{"compound": "gas-phase dissociative ionization e⁻ + SnCl2(NMe2) → SnCl2 + NMe2⁺ (rearranged) + 2 e⁻", "method": "r²SCAN-D4//ωB97X-D3(BJ)", "remark": "not checked against measurements", "thermochemical reaction threshold ΔE(0 K) [eV]": 7.08}
{"compound": "gas-phase dissociative electron attachment e⁻ + PMe2(OSiMe3) → PMe(OSiMe3)⁻ + CH3", "method": "CCSD(T)//ωB97X-D3(BJ)", "remark": "not checked against measurements", "thermochemical reaction threshold ΔE(0 K) [eV]": 2.39}
{"compound": "the gas-phase dissociative ionization e⁻ + S(NMe2)2 → S(NMe2)⁺ + NMe2 + 2 e⁻", "method": "ωB97M-V//ωB97X-D3(BJ)", "remark": "not checked against measurements", "thermochemical reaction threshold ΔE(0 K) [eV]": 9.77}
{"compound": "gas-phase dissociative electron attachment e⁻ + SnF(hmds) → Sn(hmds) + F⁻", "system": "hmds: bis(trimethylsilyl)amido", "method": "r²SCAN-D4//ωB97X-D3(BJ)", "remark": "not checked against measurements", "thermochemical reaction threshold ΔE(0 K) [eV]": 2.00}
{"compound": "the gas-phase dissociative electron attachment e⁻ + Hf(NMe2)3(OAc) → Hf(NMe2)3 + OAc⁻", "method": "r²SCAN-D4//ωB97X-D3(BJ)", "remark": "not checked against measurements", "thermochemical reaction threshold ΔE(0 K) [eV]": 2.62}
{"compound": "gas-phase DEA channel SbH₂(NiPr₂) + e⁻ → SbH₂⁻ + NiPr₂", "method": "r²SCAN-D4//ωB97X-D3(BJ)", "remark": "not checked against measurements", "thermochemical reaction threshold ΔE(0 K) [eV]": 0.43}
{"compound": "gas-phase ion-pair formation e⁻ + GeH(NMe2) → GeH⁻ + NMe2⁺ (rearranged) + e⁻", "method": "ωB97M-V//ωB97X-D3(BJ)", "remark": "not checked against measurements", "thermochemical reaction threshold ΔE(0 K) [eV]": 7.96}
{"compound": "gas-phase dissociative electron attachment e⁻ + GaMe2(nBu) → GaMe(nBu) + CH3⁻", "method": "CCSD(T)//ωB97X-D3(BJ)", "remark": "not checked against measurements", "thermochemical reaction threshold ΔE(0 K) [eV]": 3.21}
{"compound": "gas-phase dissociative ionization e⁻ + Nb(tBu)Cl4 → Nb(tBu)Cl3 + Cl⁺ + 2 e⁻", "method": "r²SCAN-D4//ωB97X-D3(BJ)", "remark": "not checked against measurements", "thermochemical reaction threshold ΔE(0 K) [eV]": 16.15}
{"compound": "gas-phase ion-pair formation e⁻ + HfCl2(NMe2) → HfCl2⁻ + NMe2⁺ (rearranged) + e⁻", "method": "ωB97M-V//ωB97X-D3(BJ)", "remark": "not checked against measurements", "thermochemical reaction threshold ΔE(0 K) [eV]": 8.44}
{"compound": "gas-phase dissociative electron attachment e⁻ + CoCp(vtms) → Co(vtms)⁻ + Cp", "system": "vtms: vinyltrimethylsilane", "method": "ωB97M-V//ωB97X-D3(BJ)", "remark": "not checked against measurements; a ground state's spin is unsure; spin-contaminated", "thermochemical reaction threshold ΔE(0 K) [eV]": 3.52}
{"compound": "the gas-phase dissociative ionization e⁻ + MnEt(CO)4 → Mn(CO)4⁺ + C2H5 + 2 e⁻", "method": "PBE0-D3(BJ)//ωB97X-D3(BJ)", "remark": "not checked against measurements; a ground state's spin is unsure", "thermochemical reaction threshold ΔE(0 K) [eV]": 9.46}
{"compound": "gas-phase dissociative ionization e⁻ + GeMe2(tBu) → GeMe2⁺ + tBu + 2 e⁻", "method": "CCSD(T)//ωB97X-D3(BJ)", "remark": "not checked against measurements", "thermochemical reaction threshold ΔE(0 K) [eV]": 9.76}
{"compound": "gas-phase dissociative ionization e⁻ + SnMe(NMe2)2 → SnMe(NMe2) + NMe2⁺ (rearranged) + 2 e⁻", "method": "r²SCAN-D4//ωB97X-D3(BJ)", "remark": "not checked against measurements", "thermochemical reaction threshold ΔE(0 K) [eV]": 7.01}
{"compound": "NiPr₂⁻ formation from WF₅(NiPr₂) by gas-phase DEA with loss of neutral WF₅", "method": "B2GP-PLYP-D3(BJ)//ωB97X-D3(BJ)", "remark": "not checked against measurements", "thermochemical reaction threshold ΔE(0 K) [eV]": 2.60}
{"compound": "gas-phase ion-pair formation e⁻ + ZrH(vinyl)3 → Zr(vinyl)3⁺ (rearranged) + H⁻ + e⁻", "method": "PBE0-D3(BJ)//ωB97X-D3(BJ)", "remark": "not checked against measurements", "thermochemical reaction threshold ΔE(0 K) [eV]": 7.73}